Calculated properties

ωB97M-V/SMD//B3LYP-D4 predicts that the aqueous cleavage of the Si-O bond of Si(OH)2F-OSiH3 (a cluster model of SiO2) by water (helped by H2SO4) (3 further explicit waters, etchant at 1 mol/L, its parts already together, associative path) (remark: this method missed its lab check) has an electronic energy change on forming the reactant complex from the isolated reactants of -49.6 kJ/mol, an electronic energy of the first saddle point (Si–O bond formation) measured from the separated reactants of -14.5 kJ/mol, an electronic energy of intermediate 1 (adduct) referenced to the infinitely separated reactants of -28.5 kJ/mol, a second-step (H transfer) transition-state electronic energy relative to the reactants at infinite separation of -7.7 kJ/mol, an electronic energy ΔE of intermediate 2 (adduct) referenced to the free reactants of -16.2 kJ/mol and an electronic energy of TS3 (H transfer) relative to the separated reactants of -8.3 kJ/mol.

ωB97M-V/SMD//B3LYP-D4 predicts that HF-induced splitting of Ge(OH)₂F-OGe(OH)₃ (GeO₂ model cluster) at its Ge–O bond under aqueous conditions (3 added explicit waters, c(etchant) = 1 mol/L, along the associative path) (remark: this method missed its lab check) has an electronic energy change on forming the reactant complex from the isolated reactants of -54.9 kJ/mol, an electronic energy change from the isolated reactants to the first TS (germanium–fluorine bond formation and hydrogen transfer) of -48.1 kJ/mol, an electronic energy of intermediate 1 (adduct) referenced to the infinitely separated reactants of -81.1 kJ/mol, a second-step (H transfer) transition-state electronic energy relative to the reactants at infinite separation of -68.9 kJ/mol, an electronic energy ΔE of intermediate 2 (adduct) referenced to the free reactants of -74.8 kJ/mol and an electronic energy of transition state 3, where the germanium–oxygen bond forms, relative to infinitely separated reactants of -56.8 kJ/mol.

ωB97M-V/SMD//B3LYP-D4 gives the aqueous cleavage of the Al-O bond of Al(OH)2(H2O)-OSi(OH)3 (a cluster model of a silicate of Al) by OH⁻ (3 further explicit waters, etchant at 1 mol/L) (remark: this method missed its lab check; includes the metal's uptake of water; the metal may hold too few waters; forms with a further bridge, which can be much lower, were left out) an electronic energy change on forming the reactant complex from the isolated reactants of -165.4 kJ/mol and an electronic energy ΔE of the product complex referenced to the free reactants of -140.6 kJ/mol.

ωB97M-V/SMD//B3LYP-D4 predicts that the Ge(GeH₃)₂(OH)-SiH₃ + HO₂⁻ reaction in aqueous solution (Ge–Si bond oxidation, SiGe cluster model) (3 extra explicit H2O, [etchant] = 1 M, multistep oxidation pathway) (remark: this method missed its lab check) has an electronic energy change on forming the reactant complex from the isolated reactants of -47.1 kJ/mol, an electronic energy of the first saddle point (Si–O bond formation) measured from the separated reactants of -37.4 kJ/mol, an electronic energy of the first intermediate relative to the separated reactants (with the bond whole) of -61.6 kJ/mol, an electronic energy of the second intermediate relative to the separated reactants (with the bond broken and nothing in its place) of -70.3 kJ/mol, an electronic energy of the third transition state relative to the separated reactants (Ge-O forms and O-O breaks) of -38.8 kJ/mol and an electronic energy ΔE of the product complex referenced to the free reactants of -510.6 kJ/mol.

ωB97M-V/SMD//B3LYP-D4 gives the aqueous oxidation of the Si-Si bond of SiH-Si at a corner of a ten-atom cage cut from silicon and capped with H, as on a (111) face (a cluster model of silicon) by HO2⁻ (3 further explicit waters, etchant at 1 mol/L, multistep oxidation) (remark: this method missed its lab check) an electronic energy change on forming the reactant complex from the isolated reactants of -33.9 kJ/mol, an electronic energy of the first saddle point (Si–O bond formation) measured from the separated reactants of -22.1 kJ/mol, an electronic energy of the intermediate relative to the separated reactants (with the bond whole) of -47.5 kJ/mol, an electronic energy of the second transition state relative to the separated reactants (Si-O forms, Si-Si breaks and O-O breaks) of -13.8 kJ/mol and an electronic energy ΔE of the product complex referenced to the free reactants of -519.0 kJ/mol.

ωB97M-V/SMD//B3LYP-D4 predicts that the aqueous cleavage of the Ge-Ge bond of Ge(GeH3)(OH)2-GeH3 (a cluster model of germanium) by NH3 (3 further explicit waters, etchant at 1 mol/L, direct path with no adduct) (remark: this method missed its lab check) has an electronic energy change on forming the reactant complex from the isolated reactants of -43.6 kJ/mol, an electronic energy of the first transition state relative to the separated reactants (Ge-N forms and Ge-Ge breaks) of 54.2 kJ/mol, an electronic energy of the intermediate (bond cleaved, new group on the center) relative to the separated reactants of 51.5 kJ/mol, a second-step (H transfer) transition-state electronic energy relative to the reactants at infinite separation of 88.5 kJ/mol and an electronic energy ΔE of the product complex referenced to the free reactants of -38.7 kJ/mol.

ωB97M-V/SMD//B3LYP-D4 predicts that the aqueous oxidation of the Si-Si bond of SiH(SiH3)F-SiH3 (a cluster model of silicon) by HO2⁻ (3 further explicit waters, etchant at 1 mol/L, multistep oxidation) (remark: this method missed its lab check) has an electronic energy change on forming the reactant complex from the isolated reactants of -37.1 kJ/mol, an electronic energy of intermediate 1 (adduct) referenced to the infinitely separated reactants of -50.6 kJ/mol, an electronic energy of the second transition state relative to the separated reactants (Si-O forms and Si-O breaks) of -47.6 kJ/mol, an electronic energy of the second intermediate relative to the separated reactants (with the bond whole) of -63.0 kJ/mol, an electronic energy of the third transition state relative to the separated reactants (Si-O forms and Si-O breaks) of -44.4 kJ/mol and a ΔE_elec of the adduct intermediate Int3 vs. separated reactants of -95.1 kJ/mol.

ωB97M-V/SMD//B3LYP-D4 gives HF₂⁻ attack on cluster-modeled low-k organosilicate (SiF₃-CH₃) in water with Si-C bond rupture (6 added explicit waters, c(etchant) = 1 mol/L, along the associative path) (remark: this method missed its lab check) an electronic energy change on forming the reactant complex from the isolated reactants of -12.4 kJ/mol, an electronic energy of intermediate 1 (adduct) referenced to the infinitely separated reactants of -48.1 kJ/mol, an electronic energy of the second transition state relative to the separated reactants (Si-F forms and H transfer) of -20.1 kJ/mol, an electronic energy ΔE of intermediate 2 (adduct) referenced to the free reactants of -41.2 kJ/mol, a TS3 electronic energy referenced to the free reactants (Si-C bond-breaking and H-transfer step) of 61.8 kJ/mol and an electronic energy ΔE of the product complex referenced to the free reactants of -126.3 kJ/mol.

ωB97M-V/SMD//B3LYP-D4 gives the aqueous cleavage of the Ge-H bond of GeH(GeH3)2-H (a cluster model of germanium) by OH⁻ (3 further explicit waters, etchant at 1 mol/L, direct path with no adduct) (remark: this method missed its lab check) an electronic energy change on forming the reactant complex from the isolated reactants of -23.3 kJ/mol, an electronic energy of the intermediate (bond cleaved, new group on the center) relative to the separated reactants of 57.1 kJ/mol, a second-step (H transfer) transition-state electronic energy relative to the reactants at infinite separation of 67.6 kJ/mol and an electronic energy ΔE of the product complex referenced to the free reactants of -9.5 kJ/mol.

ωB97M-V/SMD//B3LYP-D4 gives the aqueous cleavage of the Ge-Si bond of GeH-Si at a corner of a ten-atom cage cut from silicon and capped with H, as on a (111) face, with Si elsewhere (a cluster model of SiGe) by HF (microsolvated by 3 additional H2O, c(etchant) = 1 mol/L, direct path without an adduct) (remark: this method missed its lab check) an electronic energy change on forming the reactant complex from the isolated reactants of -22.7 kJ/mol, an electronic energy of the transition state relative to the separated reactants (Ge-F forms, Ge-Si breaks and H transfer) of 140.5 kJ/mol and an electronic energy ΔE of the product complex referenced to the free reactants of -0.9 kJ/mol.

ωB97M-V/SMD//B3LYP-D4 gives the aqueous cleavage of the Ge-H bond of GeH2(GeH3)-H (a cluster model of germanium) by F⁻ (3 further explicit waters, etchant at 1 mol/L, direct path with no adduct) (remark: this method missed its lab check) an electronic energy change on forming the reactant complex from the isolated reactants of -20.7 kJ/mol, an electronic energy of the transition state relative to the separated reactants (Ge-F forms, Ge-H breaks and H transfer) of 122.9 kJ/mol and an electronic energy ΔE of the product complex referenced to the free reactants of 14.9 kJ/mol.

ωB97M-V/SMD//B3LYP-D4 gives Si-H scission by HF₂⁻ (aq., Si(GeH₃)₂(SiH₃)-H cluster for SiGe) (3 added explicit waters, c(etchant) = 1 mol/L, along the associative path) (remark: this method missed its lab check) an electronic energy change on forming the reactant complex from the isolated reactants of -23.4 kJ/mol, an electronic energy change from the isolated reactants to the first TS (silicon–fluorine bond formation and 2 hydrogen transfers) of 9.9 kJ/mol, an electronic energy of the adduct intermediate relative to the separated reactants of 2.6 kJ/mol, an electronic energy of TS2 (Si–H bond cleavage and H transfer) relative to separated reactants of 32.6 kJ/mol and an electronic energy ΔE of the product complex referenced to the free reactants of -74.3 kJ/mol.

ωB97M-V/SMD//B3LYP-D4 predicts that the aqueous cleavage of the Si-Si bond of Si(OH)3-SiH3 (a cluster model of silicon) by NH2O⁻ (3 further explicit waters, etchant at 1 mol/L, associative path) (remark: this method missed its lab check) has an electronic energy change on forming the reactant complex from the isolated reactants of -94.7 kJ/mol, an electronic energy of the first saddle point (Si–O bond formation) measured from the separated reactants of -67.1 kJ/mol, an electronic energy of intermediate 1 (adduct) referenced to the infinitely separated reactants of -79.6 kJ/mol, a TS2 electronic energy referenced to the free reactants (Si-Si bond-breaking step) of -47.9 kJ/mol, an electronic energy of IM2 (bond cleaved, new group attached to the centre) with respect to the isolated reactants of -86.9 kJ/mol and an electronic energy of TS3 (H transfer) relative to the separated reactants of -71.6 kJ/mol.

ωB97M-V/SMD//B3LYP-D4 gives the aqueous cleavage of the B-O bond of [B(OH)2F-OSiH3]⁻ (a cluster model of borosilicate glass) by acid hydrolysis with H3O⁺ (dissociative mechanism, 3 additional explicit waters, etchant concentration 1 mol/L) (remark: this method missed its lab check) an electronic energy change on forming the reactant complex from the isolated reactants of -76.8 kJ/mol, an electronic energy of the first transition state relative to the separated reactants (B-O breaks) of -41.7 kJ/mol, an electronic energy of the intermediate relative to the separated reactants (with the bond broken and nothing in its place) of -60.3 kJ/mol, a second-transition-state electronic energy ΔE measured from the isolated reactants (B–O bond making) of -43.4 kJ/mol and an electronic energy ΔE of the product complex referenced to the free reactants of -62.2 kJ/mol.

ωB97M-V/SMD//B3LYP-D4 predicts that the aqueous-phase reaction of HF, aided by H₃O⁺, with the silicon nitride model compound Si(NHSiH₃)(NH₂)₂-NHSiH₃ to break the Si–N bond (associative mechanism, 3 additional explicit waters, preformed etchant complex at 1 mol/L) (remark: this method missed its lab check) has an electronic energy change on forming the reactant complex from the isolated reactants of -100.6 kJ/mol, an electronic energy of the first saddle point (Si–F bond formation) measured from the separated reactants of -97.8 kJ/mol, an electronic energy of intermediate 1 (adduct) referenced to the infinitely separated reactants of -196.3 kJ/mol, a second-transition-state electronic energy ΔE measured from the isolated reactants (Si–O bond making) of -147.3 kJ/mol, an electronic energy ΔE of intermediate 2 (adduct) referenced to the free reactants of -173.4 kJ/mol and an electronic energy of TS3 (H transfer) relative to the separated reactants of -146.1 kJ/mol.

ωB97M-V/SMD//B3LYP-D4 gives the Ga-As bond-breaking step in wet etching of GaAs (modeled by the Ga(OH)₂(H₂O)-AsH₂ cluster) by liquid water (1 further explicit water, in pure water, hydrolysis) (remark: this method missed its lab check; includes the metal's uptake of water; the metal may hold too few waters) an electronic energy change on forming the reactant complex from the isolated reactants of -45.3 kJ/mol, an electronic energy of the first transition state relative to the separated reactants (3 H transfers) of 45.7 kJ/mol, an electronic energy of the intermediate relative to the separated reactants (with the bond whole and no new group other than water on the metal) of -11.2 kJ/mol, an electronic energy of the second transition state relative to the separated reactants (Ga-O forms and Ga-As breaks) of 16.8 kJ/mol and an electronic energy ΔE of the product complex referenced to the free reactants of -20.8 kJ/mol.